[DFT (PBE)] Ga3AlO6 [R3], +3% biaxial strain in the (0001) plane: hole mass (harmonic mean over directions) = 1.691 m_e, energy relative to the unstrained cell = 23.12 meV/atom, mean in-plane stress, positive in tension = 12.47 GPa
[AM05] ScTaO4 [P-4m2, no. 115], on the lattice of VTaO4: hole mass (harmonic mean over directions) = 1.074 m_e
[GFN1-xTB (tight binding)] B6N5P [Cm, no. 8], +2% biaxial strain in the (010) plane (remark: doubtful): hole mass (harmonic mean over directions) = 0.581 m_e
[DFT-LDA] glaserite-type K1.5Na0.5SeO4 [P-3m1, no. 164], +3% uniaxial strain along [1-100] (remark: doubtful): hole mass (harmonic mean over directions) = 3.959 m_e